DFT results

[HSE06] tetragonal KBaMnUO6 (P4/nmm): computed smallest direct band-gap energy E_g,dir = 3.18 eV
[HSE06] trigonal LaAlTeO6 (P-31c): computed smallest direct band-gap energy E_g,dir = 5.86 eV, computed E_gap with SO coupling = 5.67 eV